First-principles data

With RPBE against the same mixture relaxed again, we obtain for L12 TiCo3 in Pm-3m (compare: mixture) a ΔE_RPBE vs. competing-phase mixture of -44 meV per atom.

With r2SCAN, we obtain for the (01-15) surface of η-Hf3N2 in R-3m (remark: on (01−15), next to Hf) an E_a(N₂* dissociation, r2SCAN) of 0.44 eV and an adsorption energy ΔE_ads of N₂ dissociated into neighboring fragments, calculated with r2SCAN of -6.59 eV.

Calculations on HfTi2C3 in Immm with PBEsol yield a crystallographic density D_x of 8.01 g/cc, an energy relative to the most stable decomposition products of 50 meV per atom and a Fermi-level density of states of 0.15 per eV per atom.

With r2SCAN, we obtain for Pd5Ge2 in C2/c a K_0 of 144 GPa.

Experiment gives Fe2GeO4 (Fd-3m) a density of 5.51 g/cm³ (spinel, calculated from cell). Calculations on iron orthogermanate in Fd-3m with r2SCAN+U yield a crystallographic density D_x of 5.50 g/cc and an energy relative to the most stable decomposition products of -43 meV per atom.

With r2SCAN, we obtain for Al1 B1 V1 in Cmcm a heat of formation of -0.58 eV atom⁻¹.

With r2SCAN, we obtain for the (211) facet of Rh2O3(II)-type gallium oxide a surface formation energy of 1.34 J/m^2.

Calculations on the (10-1) facet of Ag3 Au1 Cd1 in P2₁/m with r2SCAN yield a vacuum work function of 4.17 eV.

With r2SCAN, we obtain for Ti3 W13 in Pm-3m an average volume per atom of 15.8 Å^3/atom.

With r2SCAN, we obtain for perovskite CaTcO₃ a crystallographic density D_x of 5.33 g/cc, an energy relative to the most stable decomposition products of -55 meV per atom and an E_coh of 5.80 eV atom⁻¹.

Calculations on BeCdSn2As4 in I-42m with r2SCAN+rVV10 yield an average volume per atom of 24.7 Å^3/atom.

Calculations on the (100) surface of Nb4VZnSb2 in I4/mcm with r2SCAN yield a surface formation energy of 1.71 J/m^2.

With HSE06, we obtain for rubidium metatitanate in Cmce a computed band-gap energy of 5.62 eV.

With r2SCAN+rVV10, we obtain for CuRuO4 in Cmmm a computed band-gap energy of 0.00 eV.

With the study of a defect (r2SCAN, against HSE06's band edges, with one trapped carrier's self-interaction removed), we obtain for a Zn dopant on a Si site in 9R-barium metasilicate an E_form (mid-gap Fermi level, growth conditions favoring the defect) of -2.38 eV.

With r2SCAN, we obtain for Bi7MnV8O32 in P1 a heat of formation of -2.11 eV atom⁻¹.

Calculations on the (10-12) facet of Hf1 N1 Ti1 in P-3m1 with r2SCAN yield a surface formation energy of 1.78 J/m^2.

With r2SCAN+rVV10, we obtain for NaSnSbTe3 in P3m1 a G of 21 GPa and a modulus of elasticity in tension of 52 GPa.

Calculations on an Ag dopant on a Mg site in Ca2 Mg1 O3 in P-3m1 with r2SCAN, against HSE06's band edges yield a donor energy level below the bottom of the conduction band of 4.15 eV, an acceptor level above the VBM of 2.26 eV and an ionisation energy of the defect's deepest level with respect to the closer band edge of 2.26 eV.

Calculations on K1 Na5 P2 in Immm (start: r²SCAN) with GW (G0W0@r2SCAN) yield a computed band-gap energy of 0.73 eV.

With the study of adsorption in HSE06+D4 (starting from r2SCAN's structures), we obtain for the (100) facet of chalcopyrite copper aluminum ditelluride (slab: large) an E_ads of CO (HSE06+D4) of -0.64 eV.

Calculations on the (100) facet of As2 Ni5 O12 in C2/m with r2SCAN yield a vacuum work function of 8.32 eV.

With r2SCAN, we obtain for Co1 Li1 Si1 Ti1 in F-43m a net magnetization of 0.00 μB/atom.

Calculations on Bi2 Sc5 Sn2 in Cmce with r2SCAN+rVV10, for its lowest face yield a surface energy of 0.82 J/m^2 and a work function of 4.35 eV.